Computed values

Ni2Pd (0 1 1) (#71) was studied in r²SCAN, where its surface formation energy equals 2.02 J m⁻².

Within r²SCAN, Y16InRu15O48 (P-1) is found to have a magnetic moment of 0.01 μ_B/atom.